Calculated properties

Q: What does PBE0-D3(BJ)/SMD//B3LYP-D4 give for the cleavage of the Ge–O bond by HF in water for the GeH2(SiH3)-OH cluster model of SiGe (associative attack at 1 molar etchant, with 3 more water molecules included explicitly) (remark: this method missed its lab check)?
A: The Gibbs energy barrier at 25 °C (largest rise from the reactants or any minimum reached first) is 60.9 kJ/mol and the log10 of the Eyring rate per bond in s⁻¹ (25 °C, 1 mol/L of etchant) is 2.1.

Q: What does CCSD(T)//PBE0-D3(BJ) give for the gas-phase reaction CH2CCHC(CH2)OH → CH2CCHCCH + H2O (remark: not checked against measurements)?
A: The reaction enthalpy at 298 K is 123.5 kJ/mol.

Q: What does HSE06 give for a divacancy (V2) in diamond-cubic germanium (Fd-3m) (at the measured lattice, charge -1, spin 1/2, about Cs symmetry, nucleus: Ge with 3 Ge at 2.47 to 2.49 Å, 4.39 Å from the atom with the most spin) (remark: this charge is never the stable one; may be spin-contaminated; the isotropic part lacks core polarization)?
A: The principal ⁷³Ge hyperfine value (smallest in size) is 113 MHz, the principal ⁷³Ge hyperfine value (middle in size) is 114 MHz and the principal ⁷³Ge hyperfine value (largest in size) is 140 MHz.

Task: estimate the transition-state theory on rev-vdW-DF2//r2SCAN+rVV10 result for bis(ethylcyclopentadienyl)ruthenium adsorbed on a full inhibitor layer of HCOOH (bound by HCOOH + OH* → CHO2* + H2O; 1.4 per nm²), less one molecule per cell, on SiOCH, modeled as methylated amorphous SiO2 with 2.8 Si-CH3 and 1.4 OH per nm² (1.45 nm² surface unit cell, gas-phase pressure of 10 Pa) (remark: not checked against measurements; one patch of a glass that a learned potential made; the slab may have a lower form; with estimated vibrations).
Answer: log10 of the equilibrium fractional coverage by the intact molecule, ignoring reactions (250 °C) -9.5